First-principles data

## GaN, defect pair of a substitutional Al impurity at the Ga site and a Ga monovacancy (AlGa–VGa), charge -2, spin 1/2, about C1 symmetry, nucleus: Ga with 4 N at 1.94 to 1.96 Å, 4.74 Å from the atom with the most spin
r2SCAN on HSE06 geometries results
remark: the isotropic part lacks core polarization; in a test radical the isotropic part was over 25% off the all-electron value
isotropic hyperfine parameter a(⁶⁹Ga): 7.11 MHz
axial hyperfine coupling constant b of ⁶⁹Ga (with A∥ = a + 2b): 1.99 MHz

## monoclinic Ga2O3, substitutional Ni impurity at the Ga site (NiGa), charge -1, spin 1, on the Ga site with 6 O at a mean 2.00 Å, about Cs symmetry, nucleus: Ga with 6 O at 1.95 to 2.09 Å, 3.06 Å from the atom with the most spin, mean of 2 alike
HSE06 results
remark: the isotropic part lacks core polarization
isotropic hyperfine parameter a(⁶⁹Ga): -6.03 MHz
axial hyperfine coupling constant b of ⁶⁹Ga (with A∥ = a + 2b): 0.52 MHz